DFT results

Nb2CoNiSi2 in #166 by r²SCAN => volume 15 Å³ per atom
In3Al2P3As2 in #160 by r²SCAN => volume 25 Å³ per atom